- Ge (germanium), vanadium interstitial, at the measured lattice, charge +1, spin 2, about Td symmetry, nucleus: Ge with 4 Ge at 2.45 Å, 4.71 Å from the atom with the most spin, mean of 12 alike: HSE06 (remark: a mean over unlike nuclei or directions; the isotropic part lacks core polarization) ⁷³Ge hyperfine principal value A_1 (ordered by increasing magnitude) -1.38 MHz, principal HFCC A(⁷³Ge), intermediate in magnitude -1.40 MHz, largest-magnitude principal value of the ⁷³Ge hyperfine tensor -1.44 MHz